Calculated properties

Calculations on a Zn atom (bonded to 4 O; 3.89 Å from the defect) at an O vacancy holding one H (charge -1; as H on metal; the missing O was bonded to 1 In, 1 Ga and 2 Zn; nearest metals Zn at 1.8 Å, In at 2.0 Å, Ga at 2.2 Å, Zn at 2.3 Å and In at 3.4 Å) in amorphous InGaZnO4 (cooled at 270 K/ps) with r2SCAN meta-GGA (remark: not checked against measurements; a learned potential made the glass; it may ionize in a larger cell; metals trap two of the electrons, and in HSE06 such forms are almost never as stable as charge +1; includes a lasting rearrangement of the glass; without the cell's charged background, about 0.2 eV higher per unit of positive charge; with the core hole its sign may differ) yield an initial-state Zn 1s binding-energy shift (relative to its element's mean in the defect-free film) of 0.01 eV and an initial-state Zn 1s binding-energy shift (relative to the same atom without the defect) of -0.15 eV.